Computed values

* titanium tungsten germanide (Ti4WGe3) in I4/mcm, No. 140, (101) surface, 6.8-Å-thick slab: GGA-PBEsol WF 3.93 eV
* Sn3Ge3S4Te2 in Cm, No. 8: GGA-PBEsol volume 23.7 Å3/atom